First-principles data

With DFT (r2SCAN), we obtain for an O atom (bonded to 2 In and 1 Ga; 2.65 Å from the defect) at an O vacancy (charge +2; the missing O was bonded to 4 In; nearest metals In at 2.1 Å, In at 2.2 Å, In at 2.5 Å, In at 2.6 Å and Zn at 3.4 Å) in non-crystalline In–Ga–Zn oxide with [In]:[Ga]:[Zn] = 10:1:1 (remark: such values missed their lab check; a learned potential made the glass) a C_Q (e²qQ/h) of ¹⁷O of 6.07 MHz and a quadrupole asymmetry parameter η of 0.24.

Calculations on an O atom (bonded to 1 In and 3 Zn; 3.57 Å from the defect) at interstitial H (charge +1; as a hydroxyl; nearest metals Zn at 2.4 Å, Zn at 2.4 Å, Zn at 2.5 Å, Zn at 2.5 Å and In at 3.0 Å) in a-In-Zn-O (cation ratio In:Zn = 1:3) with LAK on r²SCAN geometries (remark: such values missed their lab check; a learned potential made the glass; includes a lasting rearrangement of the glass) yield a C_Q (e²qQ/h) of ¹⁷O of -3.37 MHz.

Calculations on an O atom (bonded to 3 Ga; 2.60 Å from the defect) (the lower in coupling of 2 such) at an O vacancy with one H 2.4 Å away (charge -1; as H on metal; the missing O was bonded to 2 Ga and 1 Zn; the metals nearest to the vacant site are Ga at 1.5 Å, Zn at 1.7 Å, Ga at 2.1 Å, Ga at 2.6 Å and Ga at 2.9 Å) in a-Ga-Zn-O (cation ratio Ga:Zn = 5:1) with DFT (r2SCAN) (remark: such values missed their lab check; a learned potential made the glass; metals trap two of the electrons) yield a C_Q (e²qQ/h) of ¹⁷O of 6.09 MHz and a quadrupole asymmetry parameter η of 0.08.

With DFT (r2SCAN), we obtain for an O atom (bonded to 2 In, 1 Ga and 1 Zn; 2.84 Å from the defect) at an O vacancy (charge 0; the missing O was bonded to 3 In and 1 Ga; nearest metals Ga at 1.6 Å, In at 1.8 Å, In at 2.6 Å, In at 2.7 Å and Ga at 3.2 Å) in amorphous In-Ga-Zn oxide (In:Ga:Zn = 1:4:1) (remark: such values missed their lab check; a learned potential made the glass) a C_Q (e²qQ/h) of ¹⁷O of 2.55 MHz and a quadrupole asymmetry parameter η of 0.34.

With HSE06 on r²SCAN geometries, we obtain for an O atom (bonded to 2 Ga; 2.56 Å from the defect) at an O vacancy holding one H (charge +1; as H on metal; the missing O was bonded to 3 Ga; nearest metals Ga at 1.5 Å, Ga at 1.9 Å, Ga at 3.4 Å, Ga at 3.6 Å and Ga at 3.6 Å) in a-In-Ga-O (cation ratio In:Ga = 1:5) (remark: such values missed their lab check; a learned potential made the glass; includes a lasting rearrangement of the glass) a C_Q (e²qQ/h) of ¹⁷O of -7.72 MHz.

With r²SCAN with semicore states, we obtain for an O atom (bonded to 2 In and 2 Ga at 1.94 to 2.44 Å) in non-crystalline In–Ga–Zn oxide with [In]:[Ga]:[Zn] = 1:2:1 (pristine, quenched model 8) (remark: such values missed their lab check; a learned potential made the glass) a C_Q (e²qQ/h) of ¹⁷O of 5.18 MHz.

Calculations on an O atom (bonded to 3 In at 2.07 to 2.11 Å) in a-In-Zn-O (cation ratio In:Zn = 2:1) (pristine, quenched model 4) with r²SCAN with semicore states (remark: such values missed their lab check; a learned potential made the glass) yield a C_Q (e²qQ/h) of ¹⁷O of 5.18 MHz.

Calculations on an O atom (bonded to 1 Ga and 3 Zn; 2.83 Å from the defect) at an O vacancy holding one H (charge -1; as H on metal; the missing O was bonded to 2 Ga and 2 Zn; nearest metals Ga at 1.8 Å, Zn at 2.2 Å, Ga at 2.4 Å, Zn at 3.3 Å and Ga at 3.6 Å) in non-crystalline In–Ga–Zn oxide with [In]:[Ga]:[Zn] = 1:3:2 with DFT (r2SCAN) (remark: such values missed their lab check; a learned potential made the glass; metals trap two of the electrons, and in HSE06 such forms are almost never as stable as charge +1) yield a C_Q (e²qQ/h) of ¹⁷O of 2.51 MHz and a quadrupole asymmetry parameter η of 0.69.